First-principles data

When BaRh2Sn (P63/mmc) (under biaxial strain of -3% in the (10-10) plane) is calculated with r²SCAN+SOC, the computed band gap is 0.00 eV. When ordered HgS0.5Se0.25Te0.25 (P-4m2) is calculated with HLE17, the computed band gap is 0.00 eV. We ran DFT-r2SCAN on Co3Ni3Sn2 (R3m) and found that its computed band gap is 0.00 eV. We ran DFT-HSE06 on GaSbO4 (C2/m) and found that its computed band gap is 3.22 eV. We ran DFT-HSE06 on Sn2Zn4SSe5 (Cm) and found that its computed band gap is 1.81 eV. We ran WC on HfTi3Se8 (C2/m) (at 2 GPa) and found that its computed band gap is 0.00 eV. We ran DFT-r2SCAN on Ca3Hf2Se7 (I4/mmm) and found that its computed band gap is 0.18 eV. We ran DSH+SOC on C10H10F6ClN2P (C2/m) and found that its computed band gap is 7.60 eV. When Be2Cd3SSe4 (I-4m2) (under biaxial strain of -1.5% in the (001) plane) is calculated with GW (G0W0 from PBEsol), the computed band gap is 1.74 eV. We ran optB86b-vdW on Cu3Mg (Pm-3m) (same cell size and shape as Cu3Ag) and found that its computed band gap is 0.00 eV. We ran DFT-HSE06 on La2STeH2 (P-3m1) (uniaxial strain ε = +2% along [1-100]) and found that its computed band gap is 2.49 eV. We ran GW (G0W0 from HSE06) on Rb2CuAuCl2Br4 (I4/mmm) (at a pressure of 1.5 GPa) (remark: doubtful) and found that its computed band gap is 0.99 eV.